TiN gate on 2.1 nm HfO2 over a 0.5 nm SiO2 interfacial layer (3 N incorporated in the O plane, 4 Hf in the contact plane, 2 of the second-plane sites vacant) | GGA-PBE | work of separation per unit area 5.91 J/m^2